Simulation summary

* Cu3Au (111)/SrO (110) interface: r2SCAN+rVV10 spacing 2.52 Å
* Cu (001)/SnO2 (100) interface: r2SCAN+rVV10 spacing 1.21 Å
* Hf (0001)/LiYF4 (112) interface: r2SCAN+rVV10 spacing 1.84 Å
* Ni (111)/Li2SiO3 (100) interface: r2SCAN+rVV10 spacing 2.30 Å
* Ta (110)/NaTaO3 (120) interface: r2SCAN+rVV10 spacing 1.26 Å
* TiAl (101)/BiOCl (001) interface: r2SCAN+rVV10 spacing 2.26 Å
* Ag (111)/MgSiN2 (100) interface: r2SCAN+rVV10 spacing 2.23 Å
* Cu3Au(111) on La2SiO5(−101) (X1 oxyorthosilicate structure): r2SCAN+rVV10 spacing 1.96 Å
* Nb (110)/tetragonal zirconia-type HfO2 (101) interface: r2SCAN+rVV10 spacing 1.38 Å
* W(110) on NbSi2(0001) (C40 structure): r2SCAN+rVV10 spacing 2.16 Å
* Zr (0001)/YF3 (010) interface: r2SCAN+rVV10 spacing 1.31 Å
* Cu (111)/LaAlO3 (11−20) interface: r2SCAN+rVV10 spacing 2.00 Å
* Ca (001)/tungsten carbide-type TaN (10−10) interface: r2SCAN+rVV10 spacing 2.16 Å
* Mo (110)/WSi-terminated W5Si3 (110) interface: r2SCAN+rVV10 spacing 2.00 Å
* NiAl(110) on GaN(10−10) (wurtzite structure): r2SCAN+rVV10 spacing 2.00 Å
* Rh (001)/YF3 (111) interface: r2SCAN+rVV10 spacing 2.12 Å
* Bi (0001)/anatase-type TiO2 (001) interface: r2SCAN+rVV10 spacing 2.57 Å
* Be(0001) on Cu2O(111) (cuprite structure): r2SCAN+rVV10 spacing 0.76 Å
* Rh (111)/HfN (001) interface: r2SCAN+rVV10 spacing 2.35 Å
* In (101)/SrO (001) interface: r2SCAN+rVV10 spacing 2.90 Å
* In(101) on NbN(110) (rock salt structure): r2SCAN+rVV10 spacing 2.26 Å
* Ni (111)/LiTaO3 (11−20) interface: r2SCAN+rVV10 spacing 1.45 Å
* Cr(110) on TiO2(001) (anatase structure): r2SCAN+rVV10 spacing 1.37 Å
* Ag (001)/BP (110) interface: r2SCAN+rVV10 spacing 2.07 Å
* Mo(110) on YF3(111) (β-YF3 structure): r2SCAN+rVV10 spacing 2.18 Å
* Co (0001)/HfC (110) interface: r2SCAN+rVV10 spacing 1.46 Å
* Pt (001)/α-cristobalite-type SiO2 (001) interface: r2SCAN+rVV10 spacing 1.48 Å
* Ir (111)/YVO4 (110) interface: r2SCAN+rVV10 spacing 1.81 Å
* Co(0001) on OsB2(210) (ruthenium diboride structure): r2SCAN+rVV10 spacing 1.28 Å
* Cu (001)/CdF2 (111) interface: r2SCAN+rVV10 spacing 1.98 Å
* Ir (111)/ZnO (11−20) interface: r2SCAN+rVV10 spacing 2.13 Å
* Pt3Sn (111)/graphite-type C (0001) interface: r2SCAN+rVV10 spacing 3.56 Å